DFT results

Cu (Fm-3m), solute Co on the (100) surface, unreconstructed, with the step along [011], on the vicinal (9 -1 1) surface with terraces 11.4 Å wide, one Co per 7.6 Å of step, with Co in place of a top-layer Cu atom at the step's foot by GGA-PBEsol -> μ(Co) 1.4 μB